DFT results

| Crystal | Symmetry | System | Method | Remark | Result |
|---|---|---|---|---|---|
| Au2GeBi2(010) surface | P-1 | 12.0 Å thick | HSE06 hybrid DFT | - | density of states within about 0.2 eV of the Fermi level 0.376 states/eV per atom |
| BiInAg | Immm | - | SOGGA | - | density of states within about 0.2 eV of the Fermi level 0.423 states/eV per atom |
| Ni4CoSc5(110) surface | P4/mmm | 8.8 Å thick | DFT (PBEsol) | - | density of states within about 0.2 eV of the Fermi level 0.632 states/eV per atom; largest spin moment on one atom 0.000 μB |
| Co5Hf4Y(101) surface | P4/mmm | 9.2 Å thick | DFT (PBEsol) | - | density of states within about 0.2 eV of the Fermi level 0.815 states/eV per atom; spin polarisation near the Fermi level -7.04 %; largest spin moment on one atom 0.705 μB |
| Sn3InAu6(110) surface | Cmc2_1 | 13.9 Å thick | HSE06 hybrid DFT | - | density of states within about 0.2 eV of the Fermi level 0.296 states/eV per atom |
| Ga3Pt3Mg(0001) surface | R-3 | 11.5 Å thick | DFT (PBEsol) | doubtful | density of states within about 0.2 eV of the Fermi level 0.311 states/eV per atom |
| La6NO5(010) surface | C2/m | 5.4 Å thick | r2SCAN meta-GGA | - | density of states within about 0.2 eV of the Fermi level 0.801 states/eV per atom |
| Sr6ZnBi2 | P-62m | (10-10) surface, 15.3 Å film | r2SCAN meta-GGA | - | density of states within about 0.2 eV of the Fermi level 0.538 states/eV per atom |